Simulation summary

formula, symmetry, functional, result
TiP-type HfAs, "P6₃/mmc, No. 194", PBEsol, λ × mean-squared phonon energy 62 meV²; electron-phonon-coupling-weighted log-average phonon energy 12.9 meV; B_c(0 K) 0 mT
LuTe3, Cmcm, PBEsol, λ × mean-squared phonon energy 61 meV²; electron-phonon-coupling-weighted log-average phonon energy 11.9 meV
Sc3GaO, Pm-3m, PBEsol, λ × mean-squared phonon energy 276 meV²; electron-phonon-coupling-weighted log-average phonon energy 24.9 meV
CaAg intermetallic, "Cmcm, No. 63", PBEsol, λ × mean-squared phonon energy 42 meV²; electron-phonon-coupling-weighted log-average phonon energy 9.7 meV